First-principles data

With r²SCAN, we obtain for Sr2Mn2OSe2F2 (space group I4/mmm, tetragonal) a density of 5.10 g/cm³, an energy above competing phases of -9 meV/atom and a cohesive energy of 4.77 eV/atom.
With r²SCAN+rVV10, we obtain for LiCu2NbSe4 (space group I-4, tetragonal) a net magnetic moment of 0.00 μB/atom.
Calculations on UPt2Sn2 (space group P4/nmm, tetragonal) with r²SCAN yield a net magnetic moment of 0.00 μB/atom.
With r²SCAN, we obtain for RbYbI3 (space group Pnma, orthorhombic) a density of 5.03 g/cm³, an energy above competing phases of -8 meV/atom and a cohesive energy of 3.07 eV/atom.
Experiment gives TlF3 (Pnma) a density of 8.65 g/cm³ (298 K). With HSE, we obtain for thallium trifluoride (space group Fm-3m, cubic) a theoretical least direct gap of 1.24 eV, a density of 10.32 g/cm³ and an energy above competing phases of 480 meV/atom.
With r²SCAN, we obtain for CsSb2F7 (space group C2/m, monoclinic) a formation energy of -2.61 eV/atom.
With r²SCAN+rVV10, we obtain for ordered Cs0.5Na0.5HSe (space group I4/m, tetragonal) a formation energy of -0.78 eV/atom.
With r²SCAN+rVV10, we obtain for KCuBr3 (space group P21/c, monoclinic) a density of 4.17 g/cm³, an energy above competing phases of -3 meV/atom and a cohesive energy of 2.94 eV/atom.
Calculations on MgBe3Se4 (space group P-43m, cubic) with HSE yield a theoretical least direct gap of 3.61 eV.
Calculations on UFe2SiC (space group Cmcm) with r²SCAN yield a largest atomic moment of 2.13 μB, a magnetisation of 0.00 T, a size of the spin polarisation at Fermi level of 0.0 % and a lead of parallel spins over the best other order of -18 meV per magnetic atom.
Calculations on CaYNiSi2 (space group Cmcm, orthorhombic) with r²SCAN yield a formation energy of -0.68 eV/atom.
Calculations on RbNa2NiF6 (space group P-1, triclinic) with r²SCAN+U yield a formation energy of -2.61 eV/atom.